Formula  Space group  System  Functional  Remark  Binding energy Eb of the defect pair (negative for attraction) [eV]
Sb4PTe5  -  sheet, close pair  SevenNet-0+D3(BJ) (machine-learned potential)  -  -0.176
Ta2Nb13C6N9  Cm, monoclinic  close dopant pair  PET-OMAD-S (machine-learned potential)  -  -0.002
Y4Sc2In2SN7  Imm2, orthorhombic  dopants on mutually distant sites  LDA  doubtful: it includes the strain energy of another functional's geometry  0.175
Si5PC2  Cm, monoclinic  close dopant pair  PET-OMAD-S (machine-learned potential)  -  -0.881
Ga7FeSe8  Cm  far pair  PBE+D3(BJ)  -  -0.127
CdPd5Au3In3Sn3  P3, trigonal  middle pair  PBEsol  doubtful: the cell, or its vacuum, may be too small for this result  -0.057
Zn7InS8  Cm, monoclinic  close dopant pair  PBEsol  doubtful  -0.441
Sr8H8Br7Cl  P4mm, tetragonal  dopants on mutually distant sites  LDA  doubtful: it includes the strain energy of another functional's geometry  -0.016
Al6InGeP6As2  P1, triclinic  dopants on mutually distant sites  optB88-vdW  doubtful: it includes the strain energy of another functional's geometry  -0.064
Ru7Au  Pmm2, orthorhombic  dopants on mutually distant sites  PET-OMat-S (machine-learned potential)  -  0.315
Sn9Se16Cl2  R3m, rhombohedral  dopants on mutually distant sites  PBE+D3(BJ)  doubtful  -0.037
Tl6SeI5  Cm, monoclinic  close dopant pair  r2SCAN+rVV10  doubtful  -0.998
Si8Ge7S  Cm, monoclinic  middle pair  r2SCAN  doubtful: it includes the strain energy of another functional's geometry  0.204
ordered In0.125Ga0.875Sb  Cm, monoclinic  close dopant pair  MACE-MPA-0+D3(BJ) (machine-learned potential)  -  -0.016
MoWHO5  Imm2, orthorhombic  dopants on mutually distant sites  MACE-MPA-0 (machine-learned potential)  -  -0.054
Si7P  Amm2, orthorhombic  middle pair  PBE  -  0.084
B9GeAl2Sb12  Cm, monoclinic  close dopant pair  r2SCAN  doubtful: it includes the strain energy of another functional's geometry  -0.821
Bi7Sb  C2/m  close pair  PET-OMAD-S (machine-learned potential)  -  0.012
In3Al6CN8  P1  middle pair  r2SCAN+D4  doubtful: it includes the strain energy of another functional's geometry  -0.226
Mg9Te8S  Cm, monoclinic  middle pair  PBEsol  -  -0.100
Na5MgAg2O4  C2, monoclinic  close dopant pair  PBEsol  doubtful: the reference from which the result counts may be unsound  -0.106
Ga8As7S  P-4m2, tetragonal  dopants on mutually distant sites  PBE+D3  doubtful: it includes the strain energy of another functional's geometry  0.052
Al2B12CN13  P1, triclinic  close dopant pair  MACE-MPA-0 (machine-learned potential)  doubtful: it includes the strain energy of another functional's geometry  -0.300
Pb7SbS8  Cm  far pair  PBEsol  doubtful  -0.015